{"formula": "In3GaP4", "sg": "Pm", "xc": "PET-MAD-S 1.6 (machine-learned potential)", "bulk modulus K [GPa]": 68}
{"formula": "FeTeS", "sg": "P21/c", "xc": "MACE-MPA-0 (machine-learned potential)", "bulk modulus K [GPa]": 93}
{"formula": "NiAgAl2", "sg": "#166", "xc": "EAM (force field)", "remark": "doubtful: it relaxed to a cell whose proportions differ from the given one's by over 8%", "bulk modulus K [GPa]": 104}
{"formula": "Cu3AgI4", "sg": "#215", "xc": "GFN1-xTB (tight binding)", "bulk modulus K [GPa]": 50}
{"formula": "Y3LuO6", "sg": "#8", "xc": "MACE-MPA-0 (machine-learned potential)", "bulk modulus K [GPa]": 148}
{"formula": "Al3InP4", "sg": "#215", "xc": "CHGNet 0.3.0 (machine-learned potential)", "bulk modulus K [GPa]": 68}
{"formula": "HfVO4", "sg": "P21", "xc": "PET-OMat-S+D3(BJ) (machine-learned potential)", "bulk modulus K [GPa]": 183}
{"formula": "AlSnN2Br", "sg": "I-4m2", "xc": "PET-OMAD-S (machine-learned potential)", "bulk modulus K [GPa]": 118}
{"formula": "L12 Pd3Au", "sg": "#221", "xc": "EAM (force field)", "bulk modulus K [GPa]": 182}
{"formula": "Pd2Pt4Ge3", "sg": "#38", "xc": "PET-MAD-S 1.6 (machine-learned potential)", "bulk modulus K [GPa]": 155}
{"formula": "Hf3Zr3N4O6", "sg": "#8", "xc": "MACE-MPA-0 (machine-learned potential)", "bulk modulus K [GPa]": 176}
{"formula": "L12 Cu3Ag", "sg": "Pm-3m", "xc": "EAM (force field)", "bulk modulus K [GPa]": 146}
{"formula": "In2CS", "sg": "#156", "xc": "PET-MAD-S 1.6+D3(BJ) (machine-learned potential)", "bulk modulus K [GPa]": 76}
{"formula": "TaAsO5", "sg": "P4/nmm", "xc": "PBE", "bulk modulus K [GPa]": 121}
{"formula": "GaB3P4", "sg": "P-43m", "xc": "SevenNet-0 (machine-learned potential)", "bulk modulus K [GPa]": 108}
{"formula": "Sc2GaAlN4", "sg": "#123", "xc": "MACE-MPA-0 (machine-learned potential)", "bulk modulus K [GPa]": 198}
{"formula": "FeNiSi2", "sg": "#4", "xc": "PBE", "bulk modulus K [GPa]": 208}
{"formula": "PbSi3Ge4", "sg": "P-43m", "xc": "PBE", "bulk modulus K [GPa]": 60}
{"formula": "In4Se3S", "sg": "#221", "xc": "PBEsol", "bulk modulus K [GPa]": 60}
{"formula": "Ba6N2BiSb", "sg": "#187", "xc": "PBE", "bulk modulus K [GPa]": 26}
{"formula": "Cd2Zn2TeSe3", "sg": "R3m", "xc": "Stillinger-Weber (force field)", "bulk modulus K [GPa]": 60}
{"formula": "NaBaSrO6Cl", "sg": "F-43m", "xc": "PBE+D3(BJ)", "bulk modulus K [GPa]": 101}
{"formula": "Cu4MnCdSn2S8", "sg": "#38", "xc": "PET-OMat-S (machine-learned potential)", "bulk modulus K [GPa]": 64}
{"formula": "Ti2TaNiPd2Ge3", "sg": "Amm2", "xc": "PET-OMat-S (machine-learned potential)", "bulk modulus K [GPa]": 159}